Simulation summary

Q: What does LDA give for ordered ZnS0.8Te0.2 in No. 119?
A: The elastic tensor component C13 is 63.91 GPa, the elastic tensor component C33 is 102.8 GPa and the elastic tensor component C44 is 45.65 GPa.

Q: What does LDA give for a 2D sheet of MnPtSe2S2?
A: The CBM depth below vacuum is 5.62 eV.

Q: What does LDA give for the (110) surface of MnCuCdAl in No. 99 (8.0 Å film)?
A: The magnetic moment is 0.79 μB per atom.

Q: What does HSEsol give for a sheet of tetradymite-type Sb2SeTe2 in R-3m (1 layer)?
A: The CBM depth below vacuum is 4.27 eV.